Simulation summary

RhPt2Bi4 (#12) was studied in r2SCAN meta-GGA, where its density of states at the Fermi energy equals 0.44 per eV per atom.